{"formula": "elementary step acac* → CH₃C(O)CHC(CH₂)O* + H* on the (101̄1) surface of ruthenium", "case": "acac: acetylacetonate", "xc": "harmonic transition-state theory on optB88-vdW//rev-vdW-DF2", "remark": "the same calculation in rev-vdW-DF2 missed its lab check on barriers", "base-10 logarithm of the forward reaction rate constant in s⁻¹ at 200 °C": 11.9, "base-10 logarithm of the forward reaction rate constant in s⁻¹ at 300 °C": 12.1, "base-10 logarithm of the forward reaction rate constant in s⁻¹ at 400 °C": 12.3, "log10 kb (s⁻¹ per site, unit coverages) at 300 °C": 6.7}
{"formula": "elementary step CH₂* + O* → CH* + OH* on Mo(110)", "xc": "harmonic transition-state theory on optB88-vdW//rev-vdW-DF2", "remark": "the same calculation in rev-vdW-DF2 missed its lab check on barriers", "log10 of the forward reaction rate per site in s⁻¹ at unit coverages and 200 °C": 0.8, "log10 of the forward reaction rate per site in s⁻¹ at unit coverages and 300 °C": 2.9, "log10 of the forward reaction rate per site in s⁻¹ at unit coverages and 400 °C": 4.3, "log10 kb (s⁻¹ per site, unit coverages) at 300 °C": 6.8}